First-principles data

DD-RSH-CAM gives hexagonal germanium monoxide (space group No. 186) a calculated direct band gap of 3.385 eV. HSE06 predicts that GaAlPSb (space group Pmc21) (on the lattice of GaAlAsSb) has a calculated direct band gap of 0.804 eV.